Computed values

Q: What does RPBE give for Zr$_{4}$CN$_{3}$ (space group Cmmm)?
A: The near-Fermi-level density of states (DOS, window half-width ≈ 0.2 eV) is 0.289 states/eV per atom.

Q: What does PBEsol give for Sc2CoNiO6 (space group P4mm)?
A: The near-Fermi-level density of states (DOS, window half-width ≈ 0.2 eV) is 0.354 states/eV per atom, the near-E$_{F}$ spin polarization is -43.76 % and the maximum local spin moment is 0.528 μ_B.

Task: estimate the vdW-DF-cx result for Co$_{2}$PdNiGe$_{4}$ (space group Pm).
Answer: near-Fermi-level density of states (DOS, window half-width ≈ 0.2 eV) 0.375 states/eV per atom

Q: What does TPSS give for Mn$_{2}$Co$_{3}$Ni$_{3}$ (space group P$\bar{4}$m2)?
A: The near-Fermi-level density of states (DOS, window half-width ≈ 0.2 eV) is 1.295 states/eV per atom, the near-E$_{F}$ spin polarization is 6.99 % and the maximum local spin moment is 2.984 μ_B.

Q: What does rev-vdW-DF2 give for PdAu$_{3}$Sn (space group P3m1)?
A: The near-Fermi-level density of states (DOS, window half-width ≈ 0.2 eV) is 0.420 states/eV per atom.

Q: What does LDA give for RuCo (space group Pm)?
A: The near-Fermi-level density of states (DOS, window half-width ≈ 0.2 eV) is 1.395 states/eV per atom, the near-E$_{F}$ spin polarization is -2.67 % and the maximum local spin moment is 1.119 μ_B.

Task: estimate the PBE result for CuAl (space group P$\bar{6}$m2).
Answer: near-Fermi-level density of states (DOS, window half-width ≈ 0.2 eV) 0.244 states/eV per atom and mean magnitude of the group velocity on the Fermi surface 8.679 10⁵ m/s

Task: estimate the optB88-vdW result for Nb$_{3}$MoN$_{4}$ (space group Pmm2) (uniaxial [010] strain of +4.5%, laterally clamped).
Answer: near-Fermi-level density of states (DOS, window half-width ≈ 0.2 eV) 0.317 states/eV per atom

Q: What does AM05 give for CsCl-type CuPd ((001)-plane biaxial strain: +1%) (remark: doubtful)?
A: The near-Fermi-level density of states (DOS, window half-width ≈ 0.2 eV) is 0.658 states/eV per atom.

Task: estimate the PBE result for W3Mo (space group P2/m).
Answer: near-Fermi-level density of states (DOS, window half-width ≈ 0.2 eV) 0.496 states/eV per atom, mean magnitude of the group velocity on the Fermi surface 7.255 10⁵ m/s, free-carrier plasma energy averaged over all directions 7.468 eV and (ρλ)_avg over directions 7.967 10⁻¹⁶ Ω m²

Task: estimate the PBEsol result for Sr$_{2}$TiTaO$_{6}$ (space group P4/mmm) (shear strain of +3% between the [110] and [001] directions).
Answer: near-Fermi-level density of states (DOS, window half-width ≈ 0.2 eV) 0.200 states/eV per atom, strain energy 2.927 meV per atom and shear stress σ$_{s}$ 2.523 GPa

Task: estimate the revPBE result for NbNiAl2 (space group I-4m2).
Answer: near-Fermi-level density of states (DOS, window half-width ≈ 0.2 eV) 0.884 states/eV per atom and mean magnitude of the group velocity on the Fermi surface 2.836 10⁵ m/s

Task: estimate the PBEsol result for PbHgSeTe (space group R3m) (at 0.5 GPa).
Answer: near-Fermi-level density of states (DOS, window half-width ≈ 0.2 eV) 0.287 states/eV per atom and mean magnitude of the group velocity on the Fermi surface 6.031 10⁵ m/s

Q: What does SCAN give for SiTeH2 (space group P4/mmm)?
A: The near-Fermi-level density of states (DOS, window half-width ≈ 0.2 eV) is 0.322 states/eV per atom.

Task: estimate the PBE result for Pb2ZrNbO6 (space group R3m).
Answer: near-Fermi-level density of states (DOS, window half-width ≈ 0.2 eV) 0.391 states/eV per atom and relative energy vs. the Fm$\bar{3}$m polymorph -5.93 meV per atom

Task: estimate the LDA result for Cd$_{2}$AsF (space group R$\bar{3}$m) (under an applied pressure of 10 GPa).
Answer: near-Fermi-level density of states (DOS, window half-width ≈ 0.2 eV) 0.069 states/eV per atom